First-principles data

At the PBEsol level, the (100) face of indium aluminum nitride (InAlN2) (Pna2_1) (11.4 Å thin film) shows an avg. NN distance rNN of 1.910 Å, a film thickness measured between the outermost atomic centers of 9.672 Å and a closest atom–atom distance of 1.766 Å.

At the PBE level, the (11-20) face of delafossite silver aluminate (R-3m) (4.4 Å thin film) shows an avg. NN distance rNN of 1.889 Å, a film thickness measured between the outermost atomic centers of 3.109 Å and a closest atom–atom distance of 1.775 Å.

At the PBEsol level, the (010) face of TaNbCS (Imm2) (6.3 Å thin film) shows an avg. NN distance rNN of 2.219 Å, a film thickness measured between the outermost atomic centers of 5.175 Å and a closest atom–atom distance of 2.103 Å.

According to PBEsol, the (100) face of titanium monosilicide (Cmmm) (14.5 Å thin film) has an avg. NN distance rNN of 2.613 Å, a film thickness measured between the outermost atomic centers of 12.75 Å and a closest atom–atom distance of 2.594 Å.

According to PBE, the (100) face of barium iron cobalt arsenide (BaFeCoAs2) (I-4m2) (7.8 Å thin film) (remark: doubtful) has an avg. NN distance rNN of 2.504 Å, a film thickness measured between the outermost atomic centers of 6.392 Å and a closest atom–atom distance of 2.265 Å.

According to PBEsol, the (001) face of cubic sodium selenoantimonate (18.5 Å thin film) has an avg. NN distance rNN of 2.694 Å, a film thickness measured between the outermost atomic centers of 17.73 Å and a closest atom–atom distance of 2.482 Å.

At the PBE level, the (11-20) face of yttrium scandium indium nitride (YScInN3) (P3m1) (5.0 Å thin film) shows an avg. NN distance rNN of 2.142 Å, a film thickness measured between the outermost atomic centers of 3.446 Å and a closest atom–atom distance of 2.028 Å.

According to PBE, the (101) face of intermetallic Ta2Co (I4/mcm) (5.8 Å thin film) has an avg. NN distance rNN of 2.525 Å, a film thickness measured between the outermost atomic centers of 4.224 Å and a closest atom–atom distance of 2.465 Å.

At the PBEsol level, the (110) face of chalcopyrite magnesium silicon nitride (I-42d) (8.2 Å thin film) shows an avg. NN distance rNN of 1.792 Å, a film thickness measured between the outermost atomic centers of 6.918 Å and a closest atom–atom distance of 1.642 Å.

At the PBE level, the (11-20) face of GaAl2AsSb2 (P3m1) (8.6 Å thin film) shows an avg. NN distance rNN of 2.572 Å, a film thickness measured between the outermost atomic centers of 7.279 Å and a closest atom–atom distance of 2.448 Å.

According to PBE, the (11-20) face of ferroelectric lithium niobate (R3c) (5.2 Å thin film) has an avg. NN distance rNN of 1.859 Å, a film thickness measured between the outermost atomic centers of 4.858 Å and a closest atom–atom distance of 1.791 Å.

At the PBEsol level, the (100) surface of rutile SnO2 (P42/mnm) (9.5 Å film) shows an avg. NN distance rNN of 2.033 Å, a film thickness measured between the outermost atomic centers of 9.278 Å and a closest atom–atom distance of 2.005 Å.

At the r2SCAN+D3(BJ) level, a two-dimensional crystal of In6Se5S (Cm) (1L) shows an avg. NN distance rNN of 2.614 Å, a height difference Δz between the highest and lowest atoms of 5.383 Å, a lattice parameter along the a axis of 3.991 Å and a b-axis lattice constant of 20.72 Å.

According to LDA, the (001) face of intermetallic Ti2Ag (I4/mmm) (5.9 Å thin film) has an avg. NN distance rNN of 2.802 Å, a film thickness measured between the outermost atomic centers of 3.890 Å and a closest atom–atom distance of 2.802 Å.

At the PBE level, the (110) surface of InGaN2 (I-42d) (3.4 Å film) shows an avg. NN distance rNN of 1.908 Å, a film thickness measured between the outermost atomic centers of 1.931 Å and a closest atom–atom distance of 1.858 Å.

At the PBE level, the (11-20) surface of HfTaNb2N4 (P3m1) (4.5 Å film) shows an avg. NN distance rNN of 2.036 Å, a film thickness measured between the outermost atomic centers of 3.041 Å and a closest atom–atom distance of 1.963 Å.